compound; symmetry; case; theory; remark; result
MgZnAl4O8; F-43m, cubic; ε_biax = +2.25% in the (001) plane, all other strains zero; SevenNet-l3i5 (machine-learned potential); -; "energy relative to the unstrained cell 12.07 meV/atom; mean in-plane stress, positive in tension 8.391 GPa"
KNbSe2; P63/mmc; -3% biaxial strain in the (0001) plane, other dimensions held; PBE; -; "energy relative to the unstrained cell 20.75 meV/atom; mean in-plane stress, positive in tension -4.901 GPa"
HfZrN2; P-6m2, hexagonal; biaxially strained by -2.4% in the (0001) plane; PET-MAD-S 1.6 (machine-learned potential); -; "energy relative to the unstrained cell 22.69 meV/atom; mean in-plane stress, positive in tension -13.76 GPa"
WMoS2Se2; Pm; +1% biaxial strain in the (001) plane; rev-vdW-DF2; -; "energy relative to the unstrained cell 2.736 meV/atom; mean in-plane stress, positive in tension 2.379 GPa"
Cu2InGaSe4; I-4; +1.5% biaxial strain in the (100) plane; CHGNet 0.3.0 (machine-learned potential); -; "energy relative to the unstrained cell 0.743 meV/atom; mean in-plane stress, positive in tension 0.349 GPa"
In5NAs4; R3m, rhombohedral; [0001], [1-100] shear strain component = +4.5%; PET-OMat-S (machine-learned potential); -; "energy relative to the unstrained cell 3.670 meV/atom; shear stress 0.955 GPa"
GeSi5; Pmma, orthorhombic; -2.4% [010] uniaxial strain, lateral dimensions fixed; GFN1-xTB (tight binding); -; "energy relative to the unstrained cell 6.282 meV/atom; uniaxial stress, positive in tension -3.838 GPa"
Sn2GeSi; R3m, rhombohedral; -3% uniaxial deformation along [0001]; GFN1-xTB (tight binding); -; "energy relative to the unstrained cell 6.013 meV/atom; uniaxial stress, positive in tension -2.176 GPa"
Pb2SeTe; Pm, monoclinic; biaxially strained by -1.5% in the (010) plane; r2SCAN; doubtful; energy relative to the unstrained cell 3.487 meV/atom
Ga5As4Sb; R3m, rhombohedral; +2.4% [0001] uniaxial strain, lateral dimensions fixed; GFN1-xTB (tight binding); -; "energy relative to the unstrained cell 4.598 meV/atom; uniaxial stress, positive in tension 2.401 GPa"
Hf2TiS3Se3; P3m1, trigonal; ε_biax = +2.4% in the (0001) plane, all other strains zero; PBE+D3(BJ); -; "energy relative to the unstrained cell 11.45 meV/atom; mean in-plane stress, positive in tension 3.464 GPa"
GeSn3S5Se3; Pm, monoclinic; ε_biax = +1.6% in the (001) plane, all other strains zero; PBE+D3(BJ); -; "energy relative to the unstrained cell 5.172 meV/atom; mean in-plane stress, positive in tension 2.288 GPa"
Bi2Sb2Te3Se3; -; sheet, strained +0.8% along both in-plane axes; PBE; -; "energy relative to the unstrained cell 0.692 meV/atom; mean in-plane stress, positive in tension 0.541 N/m"
thiogallate-type CdAl2Se4; -; ε_biax = +2.4% in the (001) plane, all other strains zero; PBEsol; -; "energy relative to the unstrained cell 6.237 meV/atom; mean in-plane stress, positive in tension 1.667 GPa"
PdAu; R-3m, rhombohedral; biaxially strained by +1.6% in the (0001) plane; EAM (force field); -; "energy relative to the unstrained cell 5.116 meV/atom; mean in-plane stress, positive in tension 3.106 GPa"
ZrTi3O8; C222, orthorhombic; [100], [010] shear strain component = +2.4%; PET-OMat-S+D3(BJ) (machine-learned potential); -; "energy relative to the unstrained cell 0.689 meV/atom; shear stress 0.711 GPa"
FeSbO4; F222, orthorhombic; biaxially strained by +0.8% in the (100) plane; CHGNet 0.3.0 (machine-learned potential); -; "energy relative to the unstrained cell 1.052 meV/atom; mean in-plane stress, positive in tension 1.554 GPa"
HfSnS2Se2; -; sheet, uniaxial strain of +1% in the sheet plane, transverse to the shortest primitive vector; r2SCAN; -; "energy relative to the unstrained cell 0.664 meV/atom; uniaxial stress, positive in tension 0.564 N/m"
Ga3AlAs4; P3m1, trigonal; +1.5% [0001] uniaxial strain, lateral dimensions fixed; PBE; -; "energy relative to the unstrained cell 2.139 meV/atom; uniaxial stress, positive in tension 1.991 GPa"
beta-Si3N4; P6_3/m, hexagonal; -0.75% uniaxial deformation along [0001]; PET-OMat-S (machine-learned potential); -; "energy relative to the unstrained cell 0.865 meV/atom; uniaxial stress, positive in tension -3.542 GPa"
gamma-CuI; F-43m; +1% biaxial strain in the (111) plane; PET-MAD-S 1.6 (machine-learned potential); -; "energy relative to the unstrained cell 1.382 meV/atom; mean in-plane stress, positive in tension 0.815 GPa"
InGa3N4; Cm, monoclinic; biaxially strained by -1.5% in the (100) plane; GFN1-xTB (tight binding); -; "energy relative to the unstrained cell 3.699 meV/atom; mean in-plane stress, positive in tension -2.902 GPa"
MoSeS; C2/m, monoclinic; biaxially strained by -1% in the (100) plane; PBE+D3(BJ); -; "energy relative to the unstrained cell 3.142 meV/atom; mean in-plane stress, positive in tension -2.573 GPa"
TaWMo; Fmm2, orthorhombic; biaxially strained by -3% in the (001) plane; EAM (force field); -; "energy relative to the unstrained cell 44.20 meV/atom; mean in-plane stress, positive in tension -15.21 GPa"